At the ωB97M-V/SMD//B3LYP-D4 with no outer waters level, the coordination change from octahedral [ZrF2(OH)3(H2O)]⁻ to trigonal bipyramidal [ZrF2(OH)3]⁻ in aqueous medium (spin multiplicity 1 for both) (liquid water as the balancing species) (remark: not checked against measurements) shows a ΔG°(25 °C) of 5.1 kJ mol⁻¹.

At the RPBE//rev-vdW-DF2 level, Ti(NH)I2* → TiNI2* + H* on N/Ti-terminated TiN(100) shows an activation barrier relative to the adsorbed reactant of 1.31 eV.

According to PBEsol, B_Si at the (112)[1-10] symmetric tilt grain boundary in C11b WSi2 (A = 0.82 nm² per solute) (remark: not checked against measurements; the solute relaxes over 1 Å off that site) has an energy change on moving the solute from a substitutional site in bulk WSi2 to the most stable segregation site of -1.46 eV.

At the r2SCAN ΔSCF level, an O atom (neighbours Ga at 1.88 Å (which has 5 O), Ga at 1.92 Å (5 O), In at 2.29 Å (6 O); 2.6 Å from the defect) at interstitial H (charge -1; as H on metal; nearest metals Ga at 1.6 Å, Zn at 2.5 Å, Zn at 2.8 Å, Ga at 3.1 Å and Ga at 3.2 Å) in amorphous InGaZnO4 (cooled at 270 K/ps) (remark: not checked against measurements; a learned potential made the glass; usually not the lowest form at this charge; without the cell's charged background, about 0.2 eV higher per unit of positive charge) shows an O 1s BE shift vs. mean O BE of the defect-free film of 0.01 eV.

According to HISS + one-dimensional multiphonon theory with HSE06 coupling, a vacancy of N next to a vacancy of Si in β-Si3N4 in P63/m (on the N site with 3 Si neighbours at a mean 1.74 Å, net spin 1 μB at charge 0 and 0 μB at charge -1, in a metastable form at charge 0) (remark: near or past the s-wave limit, so it only shows fast capture; such values missed their lab check badly, and real capture can be far faster) has a direct nonradiative multiphonon hole capture cross section at T = 300 K, initial charge state -1 of 5.6e-14 cm².

According to r2SCAN, an O atom (bonded to 1 Ga and 3 Zn; 2.71 Å from the defect) at interstitial H (charge -1; as a hydroxyl; nearest metals Zn at 2.3 Å, Zn at 2.4 Å, In at 2.5 Å, Ga at 2.6 Å and Ga at 2.8 Å) in amorphous In-Ga-Zn oxide (In:Ga:Zn = 1:1:2) (remark: such values missed their lab check; a learned potential made the glass; it may ionize in a larger cell; metals trap two of the electrons, and in HSE06 such forms are almost never as stable as charge +1) has a ¹⁷O C_Q of -2.94 MHz and an electric-field-gradient (EFG) asymmetry η of 0.50.

At the r2SCAN+rVV10 level, SiBr4 adsorbate on the clean (111) surface of rhodium (molecular adsorption, coverage 1.01 nm⁻²) (remark: at best metastable, as a reacted form is lower in r2SCAN+rVV10) shows a length of the shortest adsorbate-to-surface Br-Rh bond of 2.64 Å and a largest change in Br-Si bond length on adsorption of 0.045 Å.

At the LAK + defect scattering theory level, off-center substitutional Cl at the Si site in CaSi in Cmcm, No. 63 (remark: not checked against measurements) shows an isotropic average of the dilute-limit defect resistivity per at.% of 56.6 μΩ cm per at.%.

According to binary-encounter-Bethe (BEB) theory on Hartree-Fock orbitals with an ωB97M-V threshold, gaseous B(OEt)2 (name: diethoxoboron) (remark: not checked against measurements) has a total cross section for ionization by electron impact at 50 eV of 13.5 Å², a total cross section for ionization by electron impact at 70 eV of 14.8 Å², a total cross section for ionization by electron impact at 100 eV of 14.7 Å², a total cross section for ionization by electron impact at 200 eV of 12.0 Å², a total cross section for ionization by electron impact at 500 eV of 7.23 Å² and a total cross section for ionization by electron impact at 1000 eV of 4.42 Å².

According to r2SCAN+rVV10, the etch step (*Ge)(*GeH)(*Si)Si(OH) + HF(g) + H2O(g) → (*Ge)(*GeH)SiF(OH) + *SiH + H2O(g) (HF breaking the Si-Si back bond, with H2O as the proton's relay) on OH/H-terminated Si0.5Ge0.5(100) (OH on Si and H on Ge in each dimer, alternating sides of the row) (scission of the 2.36 Å bond at the Si center initially coordinated by one O (1.66 Å), one Si (2.36 Å) and two Ge (2.40, 2.47 Å), 1.22 nm² cell) (remark: one random arrangement of the alloy; other bonds change too) has a dipole moment change Δμ_z per cell (z pointing out of the surface, after minus before the step, any volatile product removed) of -0.08 e Å.

According to rev-vdW-DF2//r2SCAN+rVV10, the removal of one surface atom as RuOCl4(g) on O-precovered Ru(0001) (θ_O = 0.25 ML, hcp hollows, 2×2) with Cl adsorbed at 7.9 atoms/nm² (1.01 nm² supercell) (remark: not checked against measurements; an upper bound) has a lowest removal energy found among the sites, with any ligands supplied by the surface of 7.47 eV.

According to transition-state theory on ωB97M-V//PBE0-D3(BJ), the gas-phase reaction Zr(nBu)Cl3 → ZrHCl3 + C4H8 (C4H8: 1-butene) (remark: not checked against measurements; the saddle lies below the separated products) has a log10 k_uni (s⁻¹) in the high-pressure limit at 200 °C of 0.7, a log10 k_uni (s⁻¹) in the high-pressure limit at 300 °C of 2.8 and a log10 k_uni (s⁻¹) in the high-pressure limit at 400 °C of 4.3.